Formula  Symmetry  Method  Result
Ba3Pu2MoO9  Pc  r2SCAN+U  principal component of the electric field gradient at the molybdenum site -9.41 ×10²¹ V/m²; EFG asymmetry parameter η at the Mo site 0.09; abs(CQ) for Mo 5.00 MHz; Mo NQR frequency ν_NQR (highest line) 1.50 MHz
monoclinic Sc6Te3SeS2  No. 12  DFT-r2SCAN  principal component of the electric field gradient at the selenium site -3.83 ×10²¹ V/m²; EFG asymmetry parameter η at the Se site 0.08; principal component of the electric field gradient at the sulfur site -1.14 ×10²¹ V/m²; EFG asymmetry parameter η at the S site 0.07; abs(CQ) for S 1.92 MHz; S NQR frequency ν_NQR (highest line) 0.959 MHz
triclinic MgMn5TiP6O24  No. 1  r2SCAN+U  principal component of the electric field gradient at the magnesium site -0.89 ×10²¹ V/m²; EFG asymmetry parameter η at the Mg site 0.05; abs(CQ) for Mg 4.28 MHz; Mg NQR frequency ν_NQR (highest line) 1.28 MHz; principal component of the electric field gradient at the titanium site -1.05 ×10²¹ V/m²; EFG asymmetry parameter η at the Ti site 0.73
tetragonal Ir2TaTiLa  No. 119  DFT-r2SCAN  principal component of the electric field gradient at the lanthanum site 7.18 ×10²¹ V/m²; EFG asymmetry parameter η at the La site 0.00; abs(CQ) for La 35.7 MHz; La NQR frequency ν_NQR (highest line) 7.66 MHz; principal component of the electric field gradient at the titanium site 4.57 ×10²¹ V/m²; EFG asymmetry parameter η at the Ti site 0.00
orthorhombic LaClF2  No. 63  DFT-r2SCAN  principal component of the electric field gradient at the lanthanum site 14.2 ×10²¹ V/m²; EFG asymmetry parameter η at the La site 0.09; abs(CQ) for La 70.6 MHz; La NQR frequency ν_NQR (highest line) 15.1 MHz; principal component of the electric field gradient at the chlorine site -5.35 ×10²¹ V/m²; EFG asymmetry parameter η at the Cl site 0.88
orthorhombic CdTlBrCl2  No. 63  r2SCAN+rVV10  principal component of the electric field gradient at the thallium site -3.77 ×10²¹ V/m²; EFG asymmetry parameter η at the Tl site 0.79; principal component of the electric field gradient at the cadmium site -17.8 ×10²¹ V/m²; EFG asymmetry parameter η at the Cd site 0.01; principal component of the electric field gradient at the bromine site -21.7 ×10²¹ V/m²; EFG asymmetry parameter η at the Br site 0.03
CaSc3S4  Cmmm  DFT-r2SCAN  principal component of the electric field gradient at the calcium site 0.21 ×10²¹ V/m²; EFG asymmetry parameter η at the Ca site 0.60; abs(CQ) for Ca 0.203 MHz; Ca NQR frequency ν_NQR (highest line) 0.042 MHz
triclinic C20H22Cl2N2O6PdS2  No. 2  r2SCAN+rVV10  principal component of the electric field gradient at the nitrogen site -2.57 ×10²¹ V/m²; EFG asymmetry parameter η at the N site 0.05; abs(CQ) for N 1.27 MHz; N NQR frequency ν_NQR (highest line) 0.968 MHz; principal component of the electric field gradient at the sulfur site -19.2 ×10²¹ V/m²; EFG asymmetry parameter η at the S site 0.12
orthorhombic AlRh2Y2  No. 71  DFT-r2SCAN  principal component of the electric field gradient at the yttrium site -4.89 ×10²¹ V/m²; EFG asymmetry parameter η at the Y site 0.46; principal component of the electric field gradient at the rhodium site -14.3 ×10²¹ V/m²; EFG asymmetry parameter η at the Rh site 0.66; principal component of the electric field gradient at the aluminum site 3.94 ×10²¹ V/m²; EFG asymmetry parameter η at the Al site 0.57
orthorhombic Al4BaO7  No. 62  DFT-r2SCAN  principal component of the electric field gradient at the barium site -15.2 ×10²¹ V/m²; EFG asymmetry parameter η at the Ba site 0.33; abs(CQ) for Ba 86.8 MHz; Ba NQR frequency ν_NQR (highest line) 44.1 MHz
orthorhombic Mg2TeS4  No. 43  DFT-r2SCAN  principal component of the electric field gradient at the magnesium site 0.64 ×10²¹ V/m²; EFG asymmetry parameter η at the Mg site 0.67; abs(CQ) for Mg 3.06 MHz; Mg NQR frequency ν_NQR (highest line) 0.855 MHz; principal component of the electric field gradient at the tellurium site -9.55 ×10²¹ V/m²; EFG asymmetry parameter η at the Te site 0.87
cubic SnAu4Sb  No. 216  DFT-r2SCAN  principal component of the electric field gradient at the tin site 0.00 ×10²¹ V/m²; principal component of the electric field gradient at the antimony site 0.00 ×10²¹ V/m²
monoclinic PaBaPN4  No. 11  DFT-r2SCAN  principal component of the electric field gradient at the phosphorus site -1.41 ×10²¹ V/m²; EFG asymmetry parameter η at the P site 0.53
triclinic Cu2K2Cl7  No. 2  r2SCAN+rVV10  principal component of the electric field gradient at the potassium site -1.41 ×10²¹ V/m²; EFG asymmetry parameter η at the K site 0.53; abs(CQ) for K 2.06 MHz; K NQR frequency ν_NQR (highest line) 1.08 MHz; principal component of the electric field gradient at the copper site -12.5 ×10²¹ V/m²; EFG asymmetry parameter η at the Cu site 0.02
trigonal AlHgSeBr  No. 156  r2SCAN+rVV10  principal component of the electric field gradient at the bromine site 34.1 ×10²¹ V/m²; EFG asymmetry parameter η at the Br site 0.00; abs(CQ) for Br 255 MHz; Br NQR frequency ν_NQR (highest line) 127 MHz
rhombohedral ZrScSb2  No. 166  r2SCAN+rVV10  principal component of the electric field gradient at the scandium site 0.43 ×10²¹ V/m²; EFG asymmetry parameter η at the Sc site 0.00; abs(CQ) for Sc 2.26 MHz; Sc NQR frequency ν_NQR (highest line) 0.485 MHz; principal component of the electric field gradient at the zirconium site -1.39 ×10²¹ V/m²; EFG asymmetry parameter η at the Zr site 0.00
monoclinic Fe3V4Y2C3  No. 15  DFT-r2SCAN  principal component of the electric field gradient at the yttrium site -2.40 ×10²¹ V/m²; EFG asymmetry parameter η at the Y site 0.79
monoclinic Eu2ZnB2O6  No. 12  DFT-r2SCAN  principal component of the electric field gradient at the europium site 8.35 ×10²¹ V/m²; EFG asymmetry parameter η at the Eu site 0.33; abs(CQ) for Eu 182 MHz; Eu NQR frequency ν_NQR (highest line) 53.5 MHz; principal component of the electric field gradient at the zinc site 6.54 ×10²¹ V/m²; EFG asymmetry parameter η at the Zn site 0.28
tetragonal ZrTlCs2OF5  No. 107  DFT-r2SCAN  principal component of the electric field gradient at the zirconium site -11.8 ×10²¹ V/m²; EFG asymmetry parameter η at the Zr site 0.00; abs(CQ) for Zr 50.1 MHz; Zr NQR frequency ν_NQR (highest line) 15.0 MHz; principal component of the electric field gradient at the oxygen site -2.59 ×10²¹ V/m²; EFG asymmetry parameter η at the O site 0.00
monoclinic WTaTeSe3  No. 6  r2SCAN+rVV10  principal component of the electric field gradient at the tellurium site -19.5 ×10²¹ V/m²; EFG asymmetry parameter η at the Te site 0.73
monoclinic Sn4Ga2In3  No. 15  DFT-r2SCAN  principal component of the electric field gradient at the gallium site -4.06 ×10²¹ V/m²; EFG asymmetry parameter η at the Ga site 0.77; abs(CQ) for Ga 16.8 MHz; Ga NQR frequency ν_NQR (highest line) 9.18 MHz
Cu6SnWSe8  F-43m  DFT-r2SCAN  principal component of the electric field gradient at the copper site 5.96 ×10²¹ V/m²; EFG asymmetry parameter η at the Cu site 0.75; abs(CQ) for Cu 31.7 MHz; Cu NQR frequency ν_NQR (highest line) 17.3 MHz; principal component of the electric field gradient at the tin site 0.00 ×10²¹ V/m²; principal component of the electric field gradient at the tungsten site 0.00 ×10²¹ V/m²
orthorhombic WK3OS3Cl  No. 29  r2SCAN+rVV10  principal component of the electric field gradient at the tungsten site -9.24 ×10²¹ V/m²; EFG asymmetry parameter η at the W site 0.09; principal component of the electric field gradient at the oxygen site -0.38 ×10²¹ V/m²; EFG asymmetry parameter η at the O site 0.80; abs(CQ) for O 0.237 MHz; O NQR frequency ν_NQR (highest line) 0.065 MHz
triclinic RbCs2IF6  No. 2  DFT-r2SCAN  principal component of the electric field gradient at the cesium site 9.54 ×10²¹ V/m²; EFG asymmetry parameter η at the Cs site 0.29; abs(CQ) for Cs 0.791 MHz; Cs NQR frequency ν_NQR (highest line) 0.168 MHz; principal component of the electric field gradient at the rubidium site -9.79 ×10²¹ V/m²; EFG asymmetry parameter η at the Rb site 0.49